Computed values

B19 AuCd by r2SCAN (remark: not checked against measurements) -> spin-summed Fermi surface area 32.9 Å⁻², average carrier speed at the Fermi level 15.1 ×10⁵ m/s, density of states at the Fermi level 0.258 states/(eV atom)
Mo₃Ir (Pm3̄n, #223) by r2SCAN (remark: not checked against measurements; the lattice has imaginary phonons at 295 K in one or more functionals) -> spin-summed Fermi surface area 34.1 Å⁻², average carrier speed at the Fermi level 3.69 ×10⁵ m/s, density of states at the Fermi level 1.09 states/(eV atom)